Simulation summary

[PBEsol] Mo6PbS8 (space group R-3), +2.4% biaxial strain in the (0001) plane: strain along the (0001) plane normal = -1.065 %
[PBEsol] RuIn3 (space group P4_2/mnm), +3.6% biaxial strain in the (001) plane, other dimensions held: calculated energy band gap = 0.24 eV
[PBEsol] NiZnTi2O6 (space group R3), -3% uniaxial strain along [1-100] (remark: doubtful): effective mass of electrons = 2.52 m_e
[PBEsol] RuNiCl6, freestanding sheet: calculated energy band gap = 0.42 eV
[PET-OMat-S (machine-learned potential)] NbN (space group P63mc): ΔE relative to the B1 phase = 179.5 meV/atom
[PBE] La2FeScO6 (space group P4/mmm): near-Fermi-level density of states (DOS, window half-width ≈ 0.2 eV) = 0.406 states/eV per atom, spin polarization near the Fermi level = -78.65 %
[r2SCAN] Pt8SiGe3 (space group P-6m2), at 2.5 GPa: near-Fermi-level density of states (DOS, window half-width ≈ 0.4 eV) = 0.404 states/eV per atom
[rev-vdW-DF2] Ge2SbGaTe5 (space group P3m1), +2.4% biaxial strain in the (0001) plane (remark: doubtful: the k-mesh, or the interpolation on it, may be too coarse): near-Fermi-level density of states (DOS, window half-width ≈ 0.2 eV) = 0.233 states/eV per atom